Computed values

AlGa2ScO6 (Cm), neutral missing gallium atom (site 2 of 2), cell size N_atoms = 30
functional: DFT (LDA)
total magnetic moment per cell: 2.998 Bohr magnetons
max. atomic spin moment m_s: 0.494 Bohr magnetons

Ge2SSe (P21/m)
functional: rev-vdW-DF2
enthalpy of formation: -0.3 eV per atom

In3Ga3S2Se4, Cl substituting for S (next to 2 Ga and 1 In) in a sheet, 25% Cl
functional: DFT (PBEsol)
theoretical widest band gap in the vicinity of the Fermi level: 1.462 eV
theoretical energy gap between occupied and unoccupied states: 0.000 eV

layered hexagonal AlN (P63/mmc), (0001) surface, 18.8 Å film
functional: HSE06@PBE
EA: 1.6 eV
measured: AlN (phase not stated): electron affinity = 1.9 eV (clean surface, approximate)

FeTi, (110) film, roughly 12 Å in thickness, outermost Fe sites occupied by Cr
functional: AM05
WF: 4.4 eV

SrBiO2I (Cmcm), (100) surface, 11.7 Å film
functional: DFT (PBE)
theoretical band gap: 1.5 eV

HgCd2SeTe2 (P3m1)
functional: Stillinger-Weber (force field)
lowest q = 0 optical phonon frequency ν_opt (minus sign if imaginary): 40.22 cm^-1

Mo4SeTe7 (P3m1), tungsten incorporated on the molybdenum sublattice (site 4 of 4), 1 out of 12
functional: HSE06@PBE
theoretical widest band gap in the vicinity of the Fermi level: 0.936 eV
theoretical energy gap between occupied and unoccupied states: 0.936 eV

stannite CdCu2GeSe4
functional: DFT (PBEsol)
enthalpy of formation: -0.3 eV per atom

GeBi2Sb2Te7 (P3m1), neutral Sb vacancy (site 1 of 2), 36-atom cell
functional: rVV10
average outward displacement of the defect's nearest neighbors: -0.040 Å
largest displacement magnitude among host-lattice atoms: 0.135 Å

tetragonal scheelite VBiO4 (I41/a), (001) facet, 8.7 Å thick layer
functional: PET-OMat-S (machine-learned potential)
surface energy σ: 0.4 J/m²

PbSnSSe (R3m), (11-20) surface, 6.3 Å film
functional: DFT (LDA)
ionisation energy: 4.4 eV

Pt3SSe5 (P3m1)
functional: DFT (LDA)
average DOS within approximately ±0.4 eV of the Fermi level: 0.253 states/eV per atom

Sn2NBr (Pmn21), sheet, 1L
functional: revPBE+D3(BJ)
ionisation energy: 5.4 eV

Mo2W2S5Se3 (P3m1), antimony incorporated on the selenium sublattice (site 2 of 3), doped with 11.1% antimony
functional: GFN1-xTB (tight binding)
remark: doubtful: it relaxed to a cell whose proportions differ from the given one's by over 8%
theoretical widest band gap in the vicinity of the Fermi level: 0.465 eV
theoretical energy gap between occupied and unoccupied states: 0.000 eV

W3NbSe8 (Pmm2), phosphorus incorporated on the selenium sublattice (site 1 of 4), doped with 6.25% phosphorus
functional: rev-vdW-DF2
average DOS within approximately ±0.4 eV of the Fermi level: 0.444 states/eV per atom